Computed values

1. isolated neutral Cu–I atom pair, lowest electronic state found, unrestricted calculation: scalar-relativistic r2SCAN 2M_S at R = 1.5 Å 0.00, 2M_S at R = 1.6 Å 0.00, 2M_S at R = 1.8 Å 0.00, 2M_S at R = 2 Å 0.00, 2M_S at R = 2.2 Å 0.00
2. isolated neutral S–Ti atom pair, lowest electronic state found, unrestricted calculation: scalar-relativistic CCSD(T) (remark: unlike r2SCAN's) 2M_S at R = 1.2 Å 2, 2M_S at R = 1.3 Å 0.00, 2M_S at R = 1.4 Å 0.00, 2M_S at R = 1.5 Å 0.00, 2M_S at R = 1.6 Å 0.00
3. an isolated pair of neutral Br and Pd atoms, lowest electronic state found, spin-unrestricted: scalar-relativistic Hartree-Fock (remark: unlike r2SCAN's) 2M_S at R = 0.35 Å 3
4. an isolated pair of neutral Ca and I atoms, lowest electronic state found, spin-unrestricted: scalar-relativistic r2SCAN 2M_S at R = 1.2 Å 3, 2M_S at R = 1.3 Å 1, 2M_S at R = 1.4 Å 1, 2M_S at R = 1.5 Å 1, 2M_S at R = 1.6 Å 1, 2M_S at R = 1.8 Å 1
5. isolated neutral Hf–Au atom pair, lowest electronic state found, unrestricted calculation: scalar-relativistic CCSD(T) (remark: unlike r2SCAN's) 2M_S at R = 0.45 Å 1
6. isolated neutral Sn–Cs atom pair, lowest electronic state found, unrestricted calculation: scalar-relativistic r2SCAN (remark: spin-contaminated, so the true ground state's may differ) 2M_S at R = 0.4 Å 1
7. isolated neutral Cl–Te atom pair, lowest electronic state found, unrestricted calculation: scalar-relativistic r2SCAN 2M_S at R = 0.6 Å 3, 2M_S at R = 0.7 Å 3, 2M_S at R = 0.8 Å 3, 2M_S at R = 0.9 Å 1, 2M_S at R = 1 Å 1, 2M_S at R = 1.1 Å 1
8. isolated neutral Sb–Xe atom pair, lowest electronic state found, unrestricted calculation: scalar-relativistic r2SCAN 2M_S at R = 2.4 Å 1, 2M_S at R = 2.6 Å 1, 2M_S at R = 2.8 Å 3, 2M_S at R = 3 Å 3, 2M_S at R = 3.25 Å 3, 2M_S at R = 3.5 Å 3
9. isolated neutral I–W atom pair, lowest electronic state found, unrestricted calculation: scalar-relativistic r2SCAN 2M_S at R = 0.4 Å 1, 2M_S at R = 0.6 Å 1, 2M_S at R = 0.7 Å 1, 2M_S at R = 0.8 Å 1, 2M_S at R = 0.9 Å 1, 2M_S at R = 1 Å 1
10. isolated neutral Si–Se atom pair, lowest electronic state found, unrestricted calculation: scalar-relativistic r2SCAN 2M_S at R = 0.2 Å 2, 2M_S at R = 0.25 Å 4, 2M_S at R = 0.3 Å 4, 2M_S at R = 0.35 Å 2, 2M_S at R = 0.4 Å 2, 2M_S at R = 0.45 Å 2
11. an isolated pair of neutral Ar and Te atoms, lowest electronic state found, spin-unrestricted: scalar-relativistic MP2 (remark: unlike r2SCAN's) 2M_S at R = 0.9 Å 0.00
12. isolated neutral V–Sb atom pair, lowest electronic state found, unrestricted calculation: scalar-relativistic Hartree-Fock (remark: unlike r2SCAN's) 2M_S at R = 1.1 Å 4